NbRuIrCo in Pmmm, under biaxial strain of +0.8% in the (001) plane by MACE-MPA-0 (machine-learned potential) -> frequency of the lowest Γ-point optical mode (negative values denote imaginary frequencies) 103.9 cm^-1
BaS3 in P-421m, under biaxial strain of +0.5% in the (001) plane by vdW-DF-C09 -> strain energy 0.341 meV per atom, mean biaxial stress (tension positive) 0.448 GPa
Na2SiP2 in Ibam by DFT-r2SCAN -> reciprocal of the direction-averaged inverse hole effective mass 1.177 m_0
FrInS2 in C2/c by DFT-HSE06 (remark: doubtful: it relaxed to a cell whose proportions differ from the given one's by over 8%) -> mean atomic volume 38 Å³/atom
Ag3As11 in Cm by DFT-PBEsol -> B_0 46 GPa
CsGaAsH in P3m1 by DFT-r2SCAN -> computed smallest valence-to-conduction band gap at the same k-point 1.263 eV
RbCsSc2Se4 in P-6m2 by DFT (LDA) -> frequency of the lowest Γ-point optical mode (negative values denote imaginary frequencies) 45.34 cm^-1
ZrTiCo2Cu2In2 in P-4m2, under biaxial strain of +0.8% in the (110) plane by DFT-PBEsol -> electronic density of states near the Fermi level (within about 0.2 eV) 0.914 states/eV per atom, strain energy 0.997 meV per atom, mean biaxial stress (tension positive) 1.333 GPa